First-principles data

r2SCAN meta-GGA gives BeSiF6 (Imm2) a calculated minimum direct energy gap of 8.13 eV.
r2SCAN meta-GGA predicts that orthorhombic La2S3O12 (C222) has a calculated minimum direct energy gap of 5.00 eV.